TaNb2Mo5 [I4/mmm], -1.5% biaxial strain in the (001) plane, other dimensions held by DFT-r2SCAN → DOS within ~0.2 eV of EF 0.505 states/eV per atom, total energy per atom referenced to zero strain 13.51 meV atom⁻¹, mean in-plane normal stress in the tension-positive convention -9.083 GPa
ScInAuAl [Pmmm], with the lattice vectors of ScInGaAl by WC → DOS within ~0.2 eV of EF 0.449 states/eV per atom